Simulation summary

- amorphous InGaZnO4 of low density (5.53 g/cm³), O atom (bonded to 2 Ga and 1 Zn; 2.67 Å from the defect) at interstitial H (charge -1; as H on metal; nearest metals In at 1.8 Å, In at 2.3 Å, Ga at 3.2 Å, Zn at 3.5 Å and Ga at 3.5 Å): r2SCAN meta-GGA (remark: such values missed their lab check; a learned potential made the glass; usually not the lowest form at this charge) ¹⁷O NMR quadrupolar coupling parameter C_Q 5.06 MHz, EFG asymmetry parameter η 0.62